With r2SCAN, we obtain for the 96 O atoms in a-InGaZnO (In:Ga:Zn = 5:1:3) (quenched sample no. 5, free of defects) (remark: not checked against measurements; a learned potential made the glass) a standard deviation over atoms of the initial-state O 1s shift of 0.36 eV, a lowest initial-state O 1s binding-energy shift (relative to their mean) of -1.07 eV and a highest initial-state O 1s binding-energy shift (relative to their mean) of 0.98 eV.
Calculations on the 102 O atoms in amorphous In-Ga-Zn oxide (In:Ga:Zn = 2:3:1) (defect-free, quenched sample 5) with r2SCAN (remark: not checked against measurements; a learned potential made the glass) yield a standard deviation over atoms of the initial-state O 1s shift of 0.38 eV, a lowest initial-state O 1s binding-energy shift (relative to their mean) of -1.00 eV and a highest initial-state O 1s binding-energy shift (relative to their mean) of 1.01 eV.
Calculations on the 108 O atoms in amorphous In-Ga oxide (In:Ga = 3:1) (defect-free, quenched sample 6) with r2SCAN (remark: not checked against measurements; a learned potential made the glass) yield a standard deviation over atoms of the initial-state O 1s shift of 0.33 eV, a lowest initial-state O 1s binding-energy shift (relative to their mean) of -0.74 eV and a highest initial-state O 1s binding-energy shift (relative to their mean) of 0.85 eV.